First-principles data

rev-vdW-DF2//r2SCAN+rVV10 run on initially bare Pd(111), after adsorbing 11.4 F per nm², reaction 1/2 F2(g) → F(surface), 0.79 nm² cell (remark: r2SCAN+rVV10 missed its lab check; a rebuilt layer, which a real surface needn't reach; its electronic state is in doubt; r2SCAN+rVV10's magnetism here may be an artefact) finished: mean reaction energy between zero coverage and this coverage = -1.97 eV, mean energy change of the reaction on going from 7.6 nm⁻² to this coverage = -1.79 eV
RPBE//rev-vdW-DF2 run on NH₃ on Ir(211) precovered with C5HF6O2 (hfac) at 1.6 per nm², 1.82 nm² cell, hfac: hexafluoroacetylacetonate (remark: the same calculation in rev-vdW-DF2 missed its lab check on clean surfaces) finished: ΔE_ads (negative for stable adsorption) = -1.25 eV
r2SCAN run on hexagonal gallium(III) nitride, Ga-site B paired with Ga-site Mn, charge +1, C1 symmetry, local vibrational mode: the 5th highest of 10, in a phonon gap (remark: its lab check passed, but had no case like this) finished: ¹¹B→¹⁰B isotope shift of the harmonic frequency for the defect's B atom = 2.3 cm⁻¹
r2SCAN+rVV10 run on Cl₂ on fluorinated TiO₂(101) (anatase) carrying 5.2 terminal F and 5.2 bridging F per square nanometre, molecular adsorption, coverage 0.86 nm⁻² (remark: not checked against measurements) finished: binding energy to the surface (negative if bound) = -0.26 eV
r2SCAN molecular dynamics run on a-HfO₂ with OH at 6.7 per nm², then fluorine-substituted (F for OH, 5.0 per nm²), recoil ejection of HfF from the surface, one trajectory at a recoil energy of 26.71 eV, collective outward-normal kick to HfF including bridging ligands, 5 Hf-O and 1 F-Hf surface bonds, Hf 4.36 Å below the highest atom, 1.19 nm² cell, 0 K, departing species defined as the kicked atoms and any ligands hanging on them, excluding any that split off (remark: may be off, as the trajectory didn't conserve energy well; a learned potential made the glass) finished: rise of the departing fragment at a time of 241.3 fs = 6.51 Å, rise of the departing fragment at a time of 280 fs = 7.00 Å, rise of the departing fragment at a time of 322 fs = 7.51 Å, rise of the departing fragment at a time of 364 fs = 8.01 Å, rise of the departing fragment at a time of 410.5 fs = 8.51 Å
r2SCAN on r2SCAN+rVV10 geometries run on hydroxylated (0001) surface of α-Al₂O₃ with a bridging OH density of 15.3 nm⁻², C atom (in a molecule with no bond to the surface; bonded to 2 H and 2 C; one of 2 alike) of intact adsorbed BuOH, θ = 0.73 nm⁻² finished: net Bader charge of the carbon atom in the ground state = 0.06 e, net Bader charge of the core-ionized carbon atom, core-hole charge included = -1.06 e, adsorbate's uptake of Bader electrons in response to core ionisation (overstates the charge transfer) = 0.06, spread of the C 1s initial-state shifts across like atoms (highest minus lowest) = 0.13 eV
r2SCAN+rVV10 run on Y-substituted polar orthorhombic HfO₂ with Y on 6.25% of cation sites and 1.56% of the O sites vacant to compensate it, (111) thin film, in-plane biaxial strain -1%, one Hf₃₀Y₂O₆₃ quasirandom supercell, homogeneous ferroelectric switching along the Pbcm path in which O²⁻ penetrates the cation planes (remark: this method missed its lab check; real films switch at far lower fields) finished: intrinsic coercive field from the maximum slope of the switching path, forward = 18.3 MV/cm, homogeneous-switching coercive field from the path's steepest slope, backward = 17.5 MV/cm
rev-vdW-DF2 run on Si(100)-(2×1), with one NH2 and one H on each dimer, and every NH2 on the same side of the row, band of the umbrella of CH3 bonded to N (3 modes per cell) at the reacting site after the step N-H* + Hf(NEtMe)4 → N-Hf(NEtMe)3* + HNEtMe, 1.2 nm² cell (remark: the product may have lower forms) finished: intensity-weighted average harmonic wavenumber = 1396 cm⁻¹
PBE0-D3(BJ)/SMD//B3LYP-D4 with no outer waters and a literature proton hydration energy run on aqueous half-reaction [Cu(NH₃)₂(H₂O)₄]³⁺ + e⁻ → [Cu(NH₃)₂(H₂O)₄]²⁺ (remark: the same calculation in ωB97M-V/SMD missed its lab check; the method's mean absolute error on like measurements is 0.38 V) finished: E⁰ vs. standard hydrogen electrode = 2.98 V
HSE06 run on monoclinic zirconium oxide [#14], Zr-site Al paired with an O vacancy, charge +2, spin 1/2, on the O site with 3 Zr at a mean 2.09 Å, about C1 symmetry, nucleus: O with 1 Al at 1.86 Å and 1 Zr at 2.15 Å, with the most spin finished: smallest-magnitude principal value of the ¹⁷O hyperfine tensor = 70.8 MHz, intermediate-magnitude principal value of the ¹⁷O hyperfine tensor = 74.0 MHz, oxygen-17 hyperfine interaction tensor eigenvalue farthest from zero = -302 MHz, core-polarization contribution to the ¹⁷O isotropic hyperfine coupling constant = 107 MHz
r2SCAN run on MoSi2 [I4/mmm], O migration by the interstitial mechanism, at the highest saddle for diffusion within the (001) plane, O next to 2 Si and 1 Mo (remark: rough, from a coarse k-mesh) finished: relaxation volume ΔV_rel = 11.1 Å^3
rev-vdW-DF2 run on reaction Ru(tmm)(CO)3(g) + Al(CH3)3(g) → RuAl(s) + 2 CH3CCH(g) + 3 CO(g) + 3/2 H2(g) + CH4(g), tmm: trimethylenemethane (remark: this method missed its lab check, putting depositions too far uphill) finished: electronic reaction energy ΔE_r = 4.38 eV, ΔG_rxn (200 °C, each gas at 1 bar) = 0.36 eV, ΔG_rxn (300 °C, each gas at 1 bar) = -0.37 eV, ΔG_rxn (400 °C, each gas at 1 bar) = -1.09 eV
PBE0-D3(BJ)//ωB97X-D3(BJ) run on gas-phase dissociative ionization e⁻ + YCp2Br → YCpBr⁺ + Cp + 2 e⁻ (remark: not checked against measurements) finished: thermodynamic threshold (T = 0 K) = 10.02 eV
r2SCAN with semicore states run on amorphous InGaZnO_x (In/Ga/Zn molar ratio 1/4/1), Ga atom (bonded to 4 O at 1.81 to 1.87 Å) (the lower in coupling of 2 such), quenched structure 5, no defects (remark: such values missed their lab check; a learned potential made the glass) finished: NQCC C_Q for Ga-71 = -21.9 MHz
r2SCAN+rVV10 run on (101) surface of α-cristobalite SiO₂ with 4.9 Q³ silanols/nm², band of the antisymmetric W-F stretch of F bonded to W (the lower in wavenumber of 2 such; one mode per cell) at the reacting site after the step O-SiMe3* + WF6 → O-WF5* + SiMe3F (earlier: SiMe3(NMe2) binds at O-H and loses NMe2 as HNMe2), lateral cell size 1.6 nm² (remark: not checked against measurements; the product may have lower forms) finished: I_IR per cell (E ⊥ surface) = 3.1 km/mol
r2SCAN+rVV10 run on MoO2Cl2 adsorbed on GaAs(100)-(2×2), ending in As-S pairs, coverage 0.78 per nm², intact finished: adsorbate net charge from Bader analysis = -0.33 e, ΔE_vac on adsorption = 0.81 eV